Calculated properties

Pt2CoIn intermetallic (space group P4/mmm, no. 123) by GGA-PBEsol => second-order elastic constant C12 182.3 GPa, second-order elastic constant C13 170.5 GPa, second-order elastic constant C33 286.8 GPa, second-order elastic constant C44 93.56 GPa, largest atomic spin magnetic moment 1.616 μ_B, Poisson's ratio (Hill) 0.337